According to HSE06, polar orthorhombic (Pca21) HfO2 with Y on 3.12% of the cation sites and Nb on 3.12% of the cation sites (stress-free, one quasi-random Hf30YNbO64 cell, single domain, axis 1 the long one and 3 along the polarization as counted from fluorite) (remark: not checked against measurements) has an elastic stiffness constant C$_{11}$ of 363 GPa, an elastic stiffness constant C$_{22}$ of 416 GPa, an elastic stiffness constant C$_{33}$ of 407 GPa, an elastic stiffness constant C$_{23}$ of 132 GPa, an elastic stiffness constant C$_{13}$ of 102 GPa and an elastic stiffness constant C$_{12}$ of 138 GPa.

According to HSE06 + transition-state theory with r²SCAN prefactors, vacant O site in amorphous In–Ga–Zn oxide (In:Ga:Zn = 2:1:2) (model 4 (161 atoms/cell)) (remark: a learned potential made the glass; not checked against measurements; corrected for the glass's own relaxation) has a common logarithm of the defect's effective diffusion coefficient in cm² s⁻¹, 100 °C, E$_F$ = E$_C$, trapping at charge 0 included of -20.9, a common logarithm of the defect's effective diffusion coefficient in cm² s⁻¹, 200 °C, E$_F$ = E$_C$, trapping at charge 0 included of -16.8, a common logarithm of the defect's effective diffusion coefficient in cm² s⁻¹, 300 °C, E$_F$ = E$_C$, trapping at charge 0 included of -14.1 and a common logarithm of the defect's effective diffusion coefficient in cm² s⁻¹, 400 °C, E$_F$ = E$_C$, trapping at charge 0 included of -12.2.

According to PBEsol on r²SCAN+rVV10 geometries, the 4-cation-layer rutile (P42/mnm) TiO$_2$(110) slab in vacuum (2 by 1 cell, each surface having taken up 2 HCl for every 38 Å²) (remark: not checked against measurements) has an E$_{surf}$ (mean of both faces, relative to the crystal and free HCl at 0 K) of -0.2 J/m^2 and an E$_{ads}$ per HCl on the clean slab (negative if exothermic) of -0.870 eV.

At the harmonic transition-state theory on RPBE//rev-vdW-DF2 level, the reaction W(CH3)2(CH)* → W(CH3)2* + CH* on W(110) (remark: the saddle has no imaginary mode on a rigid slab; the barrier may be too low, as DFT didn't follow the whole path) shows a log10 of the forward rate constant in s⁻¹ at 200 °C of 6.8, a log10 of the forward rate constant in s⁻¹ at 300 °C of 7.8, a log10 of the forward rate constant in s⁻¹ at 400 °C of 8.4 and a base-10 logarithm of the per-site reverse rate constant in s⁻¹ at 300 °C and unit coverages of 5.4.